1. Bi2SiO4Cl2 (space group C2/c): r2SCAN+rVV10 density ρ 6.17 g cm⁻³, decomposition energy ΔEd (compound minus competing phases) 156 meV per atom, atomisation energy per atom 4.52 eV atom⁻¹
2. KTiO₂F perovskite (space group P4/mmm): r2SCAN+rVV10 density ρ 3.80 g cm⁻³, atomisation energy per atom 5.62 eV atom⁻¹; vs experiment: KTiO2F (cubic perovskite, Pm-3m): density 3.68 g/cm³ (X-ray density)
3. V₆O₁₃ (space group C2/m): r2SCAN density ρ 3.78 g cm⁻³, decomposition energy ΔEd (compound minus competing phases) 39 meV per atom, atomisation energy per atom 5.97 eV atom⁻¹, electronic density of states at the Fermi level N(EF) 0.32 per eV per atom; vs experiment: density 3.92 g/cm³
4. Mo₃PoTe₅ (space group P31m): r2SCAN+D4 density ρ 7.82 g cm⁻³, decomposition energy ΔEd (compound minus competing phases) 107 meV per atom
5. Hg₅Ga₂Si₂Te₁₁ (space group P1): r2SCAN density ρ 6.30 g cm⁻³, decomposition energy ΔEd (compound minus competing phases) 48 meV per atom, atomisation energy per atom 2.30 eV atom⁻¹
6. PtI₂ (space group Im3̄m): r2SCAN+rVV10 density ρ 6.86 g cm⁻³, atomisation energy per atom 3.06 eV atom⁻¹; vs experiment: PtI2 (P21/c): density 7.65 g/cm³; PtI2 (phase not stated): cohesive energy 2.87 eV per atom (heats of formation)
7. RbAlGeO4 (space group Cc): PBE density ρ 3.56 g cm⁻³, atomisation energy per atom 5.16 eV atom⁻¹
8. CoAlO₃ (space group R32), spin-paired calculation: r2SCAN+U density ρ 5.23 g cm⁻³